Calculated properties

a-InGaZnO (In:Ga:Zn = 3:1:1), Ga atom (bonded to 5 O; 3.94 Å from the defect) at an O vacancy holding one H (charge -1; as H on metal; the missing O was bonded to 2 In and 2 Zn; nearest metals Zn at 1.9 Å, In at 2.2 Å, In at 2.3 Å, Zn at 2.3 Å and Zn at 3.0 Å)
functional: r2SCAN meta-GGA
remark: not checked against measurements; a learned potential made the glass; it may ionize in a larger cell; metals trap two of the electrons, and in HSE06 such forms are almost never as stable as charge +1; without the cell's charged background, about 0.2 eV higher per unit of positive charge; with the core hole its sign may differ
initial-state ΔBE(Ga 1s) vs. the Ga mean in the defect-free film: -0.12 eV
ΔE_B(Ga 1s, initial state) with respect to the same site in the defect-free cell: 0.13 eV